{"compound": "K2 Na2 S1 Se1", "space_group": "P4mm, tetragonal", "system": "As replacing S (AsS), 1/4 substitution", "method": "HSE12", "theoretical maximum bandgap in the neighbourhood of the Fermi energy [eV]": 1.773, "theoretical energy separation between the highest filled and lowest empty states [eV]": 0.000, "net magnetic moment of the simulation cell (spin only) [μB]": 1}